Computed values

InBi [P4/nmm], r2SCAN structure / r²SCAN+SOC (remark: without dispersion, so weakly bound layers or chains may lie too far apart) / ballistic conductance per area (across the (001) plane) 0.0509 ×10¹⁵ S/m² / ballistic conductance per area (across the (100) plane) 0.0722 ×10¹⁵ S/m² / ballistic conductance per area (across the (110) plane) 0.0798 ×10¹⁵ S/m² / ballistic conductance per area (across the (101) plane) 0.0659 ×10¹⁵ S/m² / ballistic conductance per area (across the (111) plane) 0.0739 ×10¹⁵ S/m²